Compound	Case	Method	Remark	Result
bare W(110)	reaction [C2H5O]* + Hf(MeCp)2Me(OMe) → Me* + [C2H5O]Hf(MeCp)2(OMe) (Hf(MeCp)2Me(OMe) = methoxo(methyl)bis(methylcyclopentadienyl)hafnium) at a full inhibitor layer of ethanol (bound by EtOH → C2H5O* + ½ H2; 6.7 per nm²), 1.48 nm² cell	optB88-vdW//r2SCAN+rVV10	not checked against measurements; the separated products may be too high	overall reaction energy, separated reactants to separated products 0.22 eV
*NH3 → *NH2 + *H on the Al/Co-terminated CoAl(110) facet	-	rev-vdW-DF2	not checked against measurements	ΔEr (each adsorbed species calculated separately) -0.41 eV
amorphous InGaZnO4 with 6.9 OH per nm²	reaction O-H* + O-HfCl3* → (O)2HfCl2* + HCl (later ligand exchange; following O-H* + HfCl4 → O-HfCl3* + HCl; the grafted Hf is bonded to one O and one OH of the surface), 1.16 nm² cell	RPBE//r2SCAN+rVV10	not checked against measurements; one patch of a glass that a learned potential made	overall reaction energy, products separated 1.05 eV; ΔE_rxn (separated products, best site found) 0.56 eV
HCHO* → HCO* + H* on Ni(111)	-	optB88-vdW//rev-vdW-DF2	not checked against measurements	ΔEr (each adsorbed species calculated separately) -0.32 eV
clean Ru(0001) surface	reaction [C3H8N]* + HfCp(NMe2)3 → NMe2* + [C3H8N]Hf(C5H5)(NMe2)2* (HfCp(NMe2)3 = (cyclopentadienyl)tris(dimethylamido)hafnium) at a full inhibitor layer of trimethylamine (bound by NMe3 → C3H8N* + ½ H2; 3.2 per nm²), slab cell with a surface area of 1.57 nm²	optB88-vdW//r2SCAN+rVV10	not checked against measurements	reaction energy before product desorption, relative to the separated reactants 0.49 eV
reaction Mo(CH3C(CH2)(CH3)N)((CH3)3CN)(N(CH3)2)2* → Mo((CH3)3CN)(N(CH3)2)2* + CH3C(CH2)(CH3)N* on Si-terminated hexagonal MoSi2(10-11)	-	rev-vdW-DF2	this method puts whole depositions too far uphill	ΔEr (each adsorbed species calculated separately) -0.64 eV
the reaction BHOC(CH3)(CHC(CH3)(O))* → acac* + BH* on Mo(110)	acac: acetylacetonate	r2SCAN+rVV10//rev-vdW-DF2	not checked against measurements	ΔEr (each adsorbed species calculated separately) -0.32 eV
amorphous-phase Hf2Si2O5N2	reaction Si-N + H2O → Si-OH + H-N of one molecule with one Si-N bond, at one 1.78 Å bond picked for a low transition state and for a low product, with the attacked Si bonded to 3 O and 1 N, and the leaving N to 3 Si at angles of 116° and 120° to the bond	r2SCAN+rVV10	this method missed its lab check on reaction energies; a learned potential made the glass; the search is unsure in glasses with a metal	reaction energy ΔE referenced to the isolated molecule and the bare glass, negative if favorable -2.39 eV
the reaction C2H4* → CH2CH* + H* on Co/Si-terminated CoSi2(110)	-	r2SCAN+rVV10//rev-vdW-DF2	not checked against measurements	ΔEr (each adsorbed species calculated separately) 0.17 eV
reaction Mo((CH3)3CN)* → MoN* + CH3C(CH3)CH3* on Mo/N-terminated β-Mo2N(001)	-	optB88-vdW//rev-vdW-DF2	this method puts whole depositions too far uphill; the program warned about an electronic state	ΔEr (each adsorbed species calculated separately) 0.00 eV
hydroxylated m-HfO2(-111) with 2.3 terminal and 2.3 bridging OH groups per nm²	reaction O-H* + HfCl4 → O-HfCl3* + HCl (first ligand exchange), lateral cell area of 1.31 nm²	RPBE//r2SCAN+rVV10	not checked against measurements	reaction energy ΔE, separated reactants → separated products -0.15 eV; ΔE_rxn from the separated reactants to the adsorbed products, prior to desorption 0.05 eV; product desorption energy -0.21 eV
CCCHO* → CHCC* + O* on Cu(111)	-	rev-vdW-DF2	not checked against measurements	ΔEr (each adsorbed species calculated separately) 0.74 eV